compound & symmetry & case & theory & remark & result \\
\hline
LiMgFeO₃ & C2 & neutral iron-site vacancy (V(Fe)), 36-atom simulation cell & PBEsol+U & - & net spin magnetization integrated over the cell 2 μB; largest atomic spin magnetic moment 4.294 μB \\
ScAuSnS2Se & Cmcm & - & r2SCAN & - & lattice parameter a 3.887 angstrom; lattice constant b 14.21 angstrom; c 10.22 angstrom \\
HfW₂TiO₈(001) slab & Immm & 3.4-Å-thick slab & r2SCAN & - & surface formation energy 1.46 J/m² \\
W₃TaNb₂Pt₆ & C2/m & - & PBEsol & - & atomic volume 15.4 Å^3/atom \\
RbAlF₂Cl₂ & P4/mmm & - & LDA & - & C44 34.05 GPa; Poisson's ratio from the Hill-averaged bulk and shear moduli 0.242; polycrystalline longitudinal elastic wave velocity vl 5.779 km s⁻¹; S-wave velocity of the polycrystalline material 3.371 km s⁻¹; Debye temperature from elastic constants 422.9 K \\
1T-PtS₂ & - & ruthenium replacing platinum (Ru(Pt)), on 1 of 9 sublattice sites & LDA & doubtful & net spin magnetization integrated over the cell 0.168 μB; largest atomic spin magnetic moment 0.070 μB \\
RbKSb₂S₄(100) slab & C2 & 7.6-Å-thick slab & PBEsol & - & electron affinity χ 2.48 eV \\
MnNiSn & F-43m & - & LDA & - & magnetization M 1.15 μ_B/atom \\
ZrTa₅NiGe₂ & Amm2 & - & PET-OMat-S (machine-learned potential) & - & compression modulus 181 GPa \\
TiPd₄Ni₃Ge₄(001) slab & P-42m & 12.8-Å-thick slab & HISS & doubtful: it includes the strain energy of another functional's geometry & surface formation energy 0.92 J/m² \\
Mg₂GeSiAs₄ & I-4 & - & MACE-MPA-0+D3(BJ) (machine-learned potential) & - & formation energy per atom -0.26 eV per atom \\
Mn₃V₃Si₂ & Pn-3m & - & MACE-MPA-0 (machine-learned potential) & - & atomic volume 11.7 Å^3/atom \\
L12 Mn₃Sb(111) slab & Pm-3m & 8.7-Å-thick slab & LDA+SOC & doubtful: it includes the strain energy of another functional's geometry & surface formation energy 0.72 J/m² \\
Pd₃Tl₂Se₂ & R-3m & - & PET-OMAD-S (machine-learned potential) & - & Hill shear modulus 19.93 GPa; VRH Young's modulus 53.99 GPa; C11 93.64 GPa; C12 61.29 GPa; C13 42.58 GPa; C33 83.13 GPa \\
pyrite-type PbO2 & Pa-3 & Pt substituting for Pb, 1 in 8 & vdW-DF3-opt2 & - & calculated energy of the lowest unoccupied state relative to the highest occupied state 0.000 eV \\
CaInN & - & thin (100)-oriented layer, with a thickness of about 11 Å, orientation given in the ordered crystal's own axes & HISS & doubtful & E_vac − EF 3.06 eV \\